{"compound": "ordered InGa0.5Al0.5O3", "space_group": "R3", "method": "GGA-PBEsol", "m_e* [m0]": 0.22}
{"compound": "wurtzite MgTe", "method": "PBE+D3(BJ)", "relative permittivity ε_r (electronic contribution, averaged over directions)": 5.540, "zero-frequency electronic refractive index (directional average)": 2.354, "birefringence Δn (n_e − n_o)": 0.025}
{"compound": "Au3In3N2As2", "space_group": "P4mm", "method": "PET-MAD-S 1.6 (machine-learned potential)", "enthalpy of formation [eV atom⁻¹]": 0.5}
{"compound": "Sn2SiGeO8", "space_group": "Pmmm", "method": "rigid-ion Morse (force field)", "volume [Å3/atom]": 10}
{"compound": "VMoS3Se", "system": "nanosheet", "method": "GGA-PBEsol", "electronic density of states near the Fermi level (within about 0.2 eV) [states/eV per atom]": 0.599}
{"compound": "ScBAl2N4", "space_group": "Pm", "method": "GGA-PBEsol", "enthalpy of formation [eV atom⁻¹]": -1.3}
{"compound": "Ta3PtSi4", "space_group": "Pm", "system": "+1% biaxial strain in the (001) plane", "method": "MACE-MPA-0 (machine-learned potential)", "remark": "doubtful: it relaxed to a cell whose proportions differ from the given one's by over 8%", "volume [Å3/atom]": 15}
{"compound": "NaLiSO4", "space_group": "P6_3", "method": "AM05", "remark": "doubtful: it includes the strain energy of another functional's geometry", "enthalpy of formation [eV atom⁻¹]": -1.8}
{"compound": "AgAl4", "space_group": "P-6m2", "method": "GGA-PBE", "electronic density of states near the Fermi level (within about 0.2 eV) [states/eV per atom]": 0.367}
{"compound": "GeFCl", "space_group": "P4/nmm", "method": "r²SCAN", "theoretical E_g^dir [eV]": 3.207}
{"compound": "AuGa3", "space_group": "Amm2", "system": "+3% biaxial strain in the (001) plane", "method": "GGA-PBEsol", "volume [Å3/atom]": 18}
{"compound": "antifluorite Rh2P", "method": "MACE-MPA-0 (machine-learned potential)", "frequency of the lowest Γ-point optical mode (negative values denote imaginary frequencies) [cm^-1]": 252.8}
{"compound": "Co4SiGe3", "space_group": "R3", "system": "+1% biaxial strain in the (0001) plane", "method": "GGA-PBE", "a [Å]": 6.568, "unit-cell parameter c [Å]": 7.841, "density [g cm⁻³]": 8.192, "mean NN distance [Å]": 2.349, "shortest bond length from Ge to its first coordination sphere [Å]": 2.387, "maximum first-shell bond length around germanium [Å]": 2.902}
{"compound": "4H-SnS2", "system": "+0.8% biaxial strain in the (0001) plane", "lab value": "unstrained SnS2 (P-3m1): electronic permittivity = 7.6 (in the basal plane, infrared reflectivity)", "method": "PBE+D3(BJ)", "frequency of the lowest Γ-point optical mode (negative values denote imaginary frequencies) [cm^-1]": 29.50, "relative permittivity ε_r (electronic contribution, averaged over directions)": 8.035}
{"compound": "YTe3", "space_group": "Cmcm", "system": "+3% shear strain between [010] and [001]", "method": "vdW-DF-C09", "electronic density of states near the Fermi level (within about 0.2 eV) [states/eV per atom]": 0.242}
{"compound": "O2-LiCoO2", "space_group": "P63mc", "system": "-1.5% biaxial strain in the (0001) plane", "method": "GGA-PBE", "theoretical band gap [eV]": 1.2}